Computed values

crystal  symmetry  system  theory  remark  formation enthalpy [eV]
monoclinic CaIn2SnTe4  No. 10  neutral native Sn interstitial (Sn_i), 32-atom supercell, referenced to the pure elements  HSE06 hybrid DFT  doubtful: it includes the strain energy of another functional's geometry  1.0
Y8CP3Se3  R-3m  neutral C interstitial, 30-atom cell, from the pure elements  r2SCAN meta-GGA  -  -0.5
Sn3Ge5Se2Te6  Cm  neutral Sn vacancy (site 3 of 3), 48-atom cell, from the pure elements  r2SCAN meta-GGA  -  0.7
Pd3Bi2S2  I213  neutral Pd interstitial, 28-atom cell, from the pure elements  HSE06 hybrid DFT  doubtful: it includes the strain energy of another functional's geometry  0.3